Computed values

formula, method, remark, "Δ‡H at 298 K (singlet PES, referenced to separated reactants) [kJ/mol]"
the gas-phase protolysis WClF5 + HCl → WCl2F4 + HF, CCSD(T)//ωB97X-D3(BJ), "the same calculation in ωB97M-V missed its lab check on activation energies; its basis overbinds saddles with such heavy atoms, so the barrier is probably too low", 105.1
the gas-phase protolysis TaH2Cp2F + HF → TaHCp2F2 + H2, r²SCAN-D4//ωB97X-D3(BJ), the same calculation in ωB97M-V missed its lab check on activation energies, 25.6
gas-phase reaction AlH(CH3)Cl + H2 → AlH2Cl + CH4, PBE0-D3(BJ)//ωB97X-D3(BJ), the same calculation in ωB97M-V missed its lab check on activation energies, 106.4
gas-phase silyl group transfer between InF3 and SiH2Cl2 producing In(SiHCl2)F2 and HF, ωB97M-V//ωB97X-D3(BJ), not checked against measurements, 87.7